Calculated properties

the gas-phase reaction ZrCl3(OiPr) → ZrHCl3 + Me2CO was studied in transition-state theory on CCSD(T)//PBE0-D3(BJ) (remark: not checked against measurements; the saddle lies below the separated products; a structure keeps a stray imaginary mode), where its base-10 logarithm of the high-pressure limiting rate constant (in s⁻¹) at 400 °C equals -2.0.
a near-interface H-decorated Al_Si defect in the polar-face SiO2/4H-SiC stack (0.6 Å into the 4H-SiC from interface 1, the Si face, (0001), of 4H-SiC against SiO2) was studied in HSE06 hybrid DFT (remark: one site in one model; shallow levels aren't counted; its depth differs with its charge), where its charge state stable throughout the bandgap of 4H-SiC equals 0.00 e.
Within HSE06 hybrid DFT, Ga-site Be paired with Ga-site In (Be_Ga–In_Ga) in beta-gallium oxide (space group C2/m) (charge +1, spin 1, on the Ga site with 4 O at a mean 1.84 Å and the Ga site with 6 O at a mean 2.00 Å, about C1 symmetry, nucleus: Ga with 6 O at 1.91 to 2.16 Å, 2.16 Å from the atom with the most spin) (remark: the isotropic part lacks core polarization) is found to have a gallium-69 hyperfine parameter along the principal axis of weakest coupling of -16.5 MHz, a ⁶⁹Ga A-tensor eigenvalue of intermediate magnitude of -17.1 MHz and a ⁶⁹Ga A-tensor eigenvalue of largest magnitude of -17.7 MHz.
The band of the antisymmetric N-C stretch of CH3 bonded to N (the higher in wavenumber of 2 such; one mode per cell) at the reacting site after the step O-H* + SiMe2(NMe2)2 → O-SiMe(NMe2)2* + CH4 on α-cristobalite SiO2(101) with a single-silanol density of 4.9 nm⁻² (1.6 nm² cell) was studied in DFT (PBEsol) (remark: not checked against measurements; the product may have lower forms; rough, from few k-points), where its infrared intensity per cell, sum of the two in-plane polarizations equals 41 km/mol.
The etch step (*Ge)(*Si)(*SiCl)SiCl + Cl2(g) → (*Si)(*SiCl)SiCl2 + *GeCl (Cl2 breaking the Si-Ge back bond; Ge in place of one of the site's Si neighbours) on Si(100)-2×1 with the dangling bond of every dimer atom saturated by one Cl (1.18 nm² cell) was studied in r²SCAN+rVV10 (remark: its k-points omit Γ, so the gap may be too wide), where its E_HOMO (slab, before reaction, vs. vacuum) equals -6.18 eV, its E_LUMO − E_vac of the slab before reaction equals -4.68 eV, its slab HOMO energy vs. vacuum after reaction, with any gas-phase product removed equals -6.25 eV and its E_LUMO − E_vac of the slab (after the step, any gaseous product desorbed) equals -4.64 eV.
Within r2SCAN meta-GGA, an O vacancy near the interface of monoclinic ZrO2(001) on amorphous SiO2 (3.5 Å into the monoclinic ZrO2 from interface 2, at a site bonded to 3 Zr, Fermi level at the VBM of monoclinic ZrO2, against O2 molecules) (remark: one site in one model; the defect moves or rebonds away from this site; not checked against measurements) is found to have a defect formation energy in charge state +2 of -0.17 eV.
Ga-site Mn paired with a H interstitial (Mn_Ga–H_i) in wurtzite gallium nitride (net spin 3 μB at charge +2 and 4 μB at charge +1) was studied in r2SCAN meta-GGA (remark: the pair isn't bound at some charges; such values missed their lab check), where its effective vibrational quantum ħΩ at charge +2 along the generalized coordinate Q between charge states +2 and +1 equals 37 meV, its relaxation energy in charge state +1, from the equilibrium geometry of charge state +2 equals 0.65 eV, its Huang–Rhys factor S for relaxation in charge state +1 from the geometry of charge state +2 equals 15 and its effective vibrational quantum ħΩ at charge +1 along the generalized coordinate Q between charge states +2 and +1 equals 39 meV.
Within binary-encounter-Bethe (BEB) theory on G0W0 levels//ωB97X-D3(BJ), gaseous In(OMe)2 (name: dimethoxoindium) (remark: this method missed its lab check) is found to have a maximum total electron-impact ionization cross section of 14.6 Å².
Within rev-vdW-DF2, the band of the As-Si stretch of Si bonded to As and three C (one mode per cell) at the reacting site after the step SiMe3(NMe2) → SiMe3* + NMe2* on bare GaAs(110) (1.4 nm² cell) (remark: the product may have lower forms) is found to have a harmonic vibrational frequency of 323 cm^-1.
the S_Si–H complex near the Si(001)/Si3N4 interface (3.3 Å into the Si from interface 1) was studied in TASK (remark: one site in one model; one charge is only metastable; the same calculation in HSE06 missed its lab check), where its ε(+3/+2) − E_VBM, Si equals -0.05 eV, its ε(+3/+1) − E_VBM, Si equals -0.51 eV and its ε(+2/+1) − E_VBM, Si equals -0.98 eV.
Within transition-state theory with Eckart tunneling on PW6B95-D3(BJ)//ωB97X-D3(BJ), the gas-phase reaction Mo(OH)2Cl3 + H2O → Mo(OH)3Cl2 + HCl (remark: the same calculation in ωB97M-V missed its lab check on rates) is found to have a base-10 logarithm of the limiting high-pressure rate constant k∞ in cm³ molecule⁻¹ s⁻¹ at 100 °C of -16.5, a base-10 logarithm of the limiting high-pressure rate constant k∞ in cm³ molecule⁻¹ s⁻¹ at 200 °C of -16.0, a base-10 logarithm of the limiting high-pressure rate constant k∞ in cm³ molecule⁻¹ s⁻¹ at 300 °C of -15.6 and a base-10 logarithm of the limiting high-pressure rate constant k∞ in cm³ molecule⁻¹ s⁻¹ at 400 °C of -15.3.
Within harmonic transition-state theory on r²SCAN+rVV10//rev-vdW-DF2, the reaction Al(CH3CH(CH2)CH3)3I* + Cu* → Al(CH3CH(CH2)CH3)2I* + Cu(CH3CH(CH2)CH3)* on Al/Cu-terminated θ-CuAl2(101) (remark: the same calculation in rev-vdW-DF2 missed its lab check on barriers; a bond is so stretched that an adsorbate may be little more than its pieces) is found to have a log10 kb (s⁻¹ per site, unit coverages) at 300 °C of -0.2.